Computed values

Compound	Space group	Case	Method	Remark	Result
O vacancy near the interface of SiO2 on the polar faces of GaN	-	0.7 Å into the amorphous SiO2 from interface 1, the Ga face, (0001), of GaN against SiO2, total charge 0, reaction: the O vacancy + H2 → 2 H on its cations	HISS	one path at one site in one model; not checked against measurements	E_a (forward) 0.47 eV; reverse activation energy 1.94 eV; energy of reaction (final minus initial state) -1.47 eV
adsorbate-free Ru(0001)	-	C atom (bonded to 2 H and C, and to 3 Ru of the surface) of intact adsorbed (2,4-dimethylpentadienyl)(ethylcyclopentadienyl)ruthenium, surface concentration Γ = 0.99 nm⁻²	PBEsol ΔSCF on r2SCAN+rVV10 geometries	its lab check passed, but had no case like this; partly dissociated, with a bond stretched by over 18%	C 1s BE (vs. E_F, one-point calibration to experiment) 284.92 eV
*AlCl → *Al + *Cl on the mixed Al/Rh-terminated RhAl(110) surface	-	-	r2SCAN+rVV10//rev-vdW-DF2	the same calculation in rev-vdW-DF2 missed its lab check	activation barrier relative to the adsorbed reactant 1.05 eV; saddle-point energy with respect to the gaseous reactant -2.51 eV
H-covered Ge(001)-2×1, strained by −1.5% in its plane	-	reaction H* + H* → H2(g) (recombinative desorption) at the two atoms of one dimer (Ge-H and Ge-H), surface cell area 2.48 nm²	RPBE//r2SCAN+rVV10	r2SCAN+rVV10 missed its lab check on barriers	activation energy barrier (E_a) 1.95 eV; reverse barrier height with respect to the products in their adsorbed state 1.09 eV
rutile-phase TiO2 with 1 substitutional Zr on the Ti sublattice per 8-formula-unit supercell	-	P1 phase, (110) film epitaxially constrained to the IrO2 lattice, ideal rutile frame with a ≤ b	LDA	not checked against measurements; for one orientation of the dopants; undoped rutile TiO2 comes out much too soft; includes local shifts around the defects	average polar shift of Ti in the a direction 0.021 Å; mean Ti polar displacement along the b axis 0.008 Å; average polar displacement of Ti along c 0.101 Å
ordered Hf0.5Zr0.5O2	P-1	Ti replacing Zr, ordered alloy	G0W0@r2SCAN + r2SCAN relaxation energies	less sure for a partly filled d or f shell; the host's gap may be too narrow; not converged with the cell's size; not checked against measurements	(0/-1) CTL above the VBM 3.92 eV
the reaction SiH2I* → SiH2* + I* on Si-terminated PtSi(011) (axes b < a < c)	-	-	harmonic transition-state theory on optB88-vdW//rev-vdW-DF2	the same calculation in rev-vdW-DF2 missed its lab check on barriers	lg(k_fwd/s⁻¹) at 200 °C 9.8; lg(k_fwd/s⁻¹) at 300 °C 10.2; lg(k_fwd/s⁻¹) at 400 °C 10.6; log10(k_rev/s⁻¹) at 300 °C, per site at unit coverages 7.8
adsorbed WF on W(110)	-	-	rev-vdW-DF2	this method missed its lab check	formation energy referenced to solid W and gas-phase HF and H2 -0.52 eV
HfNBr2* dissociation to HfBr2* and N* on HfN(100) with mixed Hf/N termination	-	-	rev-vdW-DF2	this method missed its lab check; the program warned about an electronic state	activation barrier relative to the adsorbed reactant 3.12 eV
gas-phase reaction InMe2(CH2tBu) → InMe2 + CH2tBu	-	-	a collision-limit estimate on r2SCAN-D4//PBE0-D3(BJ)	not checked against measurements	log10(k∞,max/s⁻¹) at 200 °C -5.1; log10(k∞,max/s⁻¹) at 300 °C -0.7; log10(k∞,max/s⁻¹) at 400 °C 2.4
pristine (100) face of TiN	-	ordered monolayer of the carboxylic acid C9H18O2 (R-COOH → RCOO* + ½ H2, R = octyl)	r2SCAN+rVV10 on rev-vdW-DF2 geometries	this kind of calculation missed its lab check	coverage Γ of lowest E per molecule (tested at 3.2, 3.74 and 4.48) 4.48 molecules/nm²
fully passivated Si(100)-2×1 with one OH on each dimer atom along one side of the row and one H on each along the other	-	band of the Hf-Cl stretch of Cl bonded to Hf (2 modes per cell) at the reacting site after the step O-H* + HfCl4 → O-HfCl3* + HCl, 1.2 nm² supercell	PBEsol	not checked against measurements; the product may have lower forms	I_IR per cell (E ⊥ surface) 1.1 km/mol